Bi2Cu2O2SSe (P4mm) by rVV10 (remark: without LO-TO splitting) → top optical phonon 408 cm⁻¹